Computed values

With PET-OMat-S (machine-learned potential), we obtain for TiNiSi-type MnCoGe a volume of 12.9 Å³ per atom. With GGA-PBEsol, we obtain for ScHfIr2 in P4/mmm, no. 123 a volume of 16.7 Å³ per atom. With HSE, we obtain for Ir6Rh6TiAl3 in Fmm2, no. 42 a volume of 13.8 Å³ per atom. Calculations on Cd6Zn6S9TeSe2 in P31m, no. 157 with Stillinger-Weber (force field) yield a volume of 23.4 Å³ per atom.